Simulation summary

* Pt6Mg5Ge (Cmmm, #65): DFT (r2SCAN) volume 15 Å³/atom
* Co9YLa2 (R-3m, #166): DFT (r2SCAN) (remark: elastically unstable) calculated density 8.04 g cm⁻³
* RuPr3O7 (Amm2, #38): DFT (r2SCAN) electric field gradient Vzz at Ru 8.72 ×10²¹ V/m², (Vxx − Vyy)/Vzz at the Ru site 0.09, magnitude of the Ru quadrupole coupling constant 97.0 MHz, highest NQR transition frequency for Ru 29.1 MHz
* C7H9NOS (P21/c, #14): r²SCAN+rVV10 average QTAIM atomic volume of C 10.9 Å³, average QTAIM atomic volume of H 6.0 Å³, average QTAIM atomic volume of O 17.2 Å³, average QTAIM atomic volume of N 16.5 Å³, average QTAIM atomic volume of S 14.7 Å³